First-principles data

Task: estimate the r²SCAN-D4//ωB97X-D3(BJ) result for the gas-phase dissociative ionization e⁻ + MoCl(NCMe)2 → Mo(NCMe)2⁺ (rearranged) + Cl + 2 e⁻ (NCMe: acetonitrile) (remark: not checked against measurements).
Answer: reaction threshold energy from thermochemistry at 0 K 10.22 eV

Q: What does PBEsol on rescaled r²SCAN geometries give for interstitial N paired with interstitial O in ruthenium (space group #194) (96-site supercell, 2.23 Å apart, sharing 1 host neighbour, N beside 4 Ru, O beside 4 Ru) (remark: not checked against measurements)?
A: The binding energy (positive for attraction) is -1.157 eV.